ordered CuGaSe0.5S1.5 (C2, monoclinic) was studied in HSEsol, where its bulk modulus equals 84 GPa.